Calculated properties

Calculations on an O atom (bonded to 4 Zn; to 5 Zn without the defect; 3.62 Å from the defect) at an O vacancy (charge +2; the missing O was bonded to 1 In, 2 Ga and 1 Zn; nearest metals In at 2.4 Å, Ga at 2.5 Å, Zn at 2.5 Å, Ga at 2.7 Å and Ga at 3.3 Å) in amorphous InGaZnO4 of low density (5.53 g/cm³) with r2SCAN (remark: not checked against measurements; a learned potential made the glass; without the cell's charged background, about 0.2 eV higher per unit of positive charge; with the core hole its sign may differ) yield an initial-state O 1s core-level binding energy shift relative to the O average in the defect-free film of 0.32 eV and an initial-state O 1s core-level binding energy shift relative to the same atom in the defect-free structure of -0.07 eV.